First-principles data

Y₂TaNbO₈ in P1, 1 + 1 superlattice | GGA-PBE | mean distance from Ta to its 7 nearest neighbours: 2.081 Å